Compound & Space group & System & Method & Remark & Result \\
\hline
near-interface As dangling bond in Al$_2$O$_3$/In$_{0.5}$Ga$_{0.5}$As(110) with two As-Ga back bonds and one As-In back bond & - & 1.1 Å into the In0.5Ga0.5As from interface 2, the lower (110) face of In0.5Ga0.5As against Al2O3, total charge +1, reaction: As-H + H on an anion → bare As + H2 & r2SCAN & one path at one site in one model; may include a change elsewhere in the stack; only H's modes are counted; not checked against measurements & zero-point energy contribution to the forward reaction barrier for hydrogen (¹H) -0.172 eV; change in forward barrier height due to zero-point energy, deuterated -0.122 eV; ZPE correction to the reverse activation energy (H) -0.074 eV; zero-point vibrational energy correction to the reverse activation barrier, deuterium isotope -0.053 eV; reaction-energy shift from zero-point motion for ¹H -0.098 eV; reaction ZPE change, products minus reactants, with D -0.069 eV \\
alpha-Al2O3 & R-3c & Pd on Al's site, charge -1, spin 1, about C3 symmetry, nucleus: Pd with 6 O at 2.07 to 2.18 Å, part of the defect and with the most spin & r²SCAN on HSE06 geometries & transition-metal guests' couplings missed their lab check; the orbital term is left out, and may be large & anisotropic hyperfine parameter b for ¹⁰⁵Pd (A∥ = a + 2b) 2.11 MHz \\
diffusion of the pair of substitutional S and a vacancy on Si sites along the coincidence interface of tetragonal WSi2(110) with Ti-terminated TiN(111) & - & 4:9 supercell match, relative rotation 0.2°, with the strain (1.2% and 0.4%) applied to TiN & PBEsol & the same calculation in r2SCAN missed its lab check; an idealized interface & defect segregation energy, E$_{seg}$, from the WSi$_2$ bulk to the boundary (negative for attraction) -1.77 eV \\
Mo(110) with half a monolayer of O adsorbed at three-fold hollows in a (2×1) pattern & - & N atom (in C8H21N2Si; bonded to 2 C and Si; one of 2 alike) of reacted SiH2(NEt2)2 (split into C8H21N2Si (on O) and H (on Mo)), surface coverage 0.55 nm⁻² & r²SCAN+rVV10 & other products may be lower & min. N-C bond distance 1.46 Å; longest N–C bond 1.47 Å; bond distance R(N–Si) 1.70 Å; vertical offset Δz from the highest non-H atom of the pre-adsorption surface 2.6 Å \\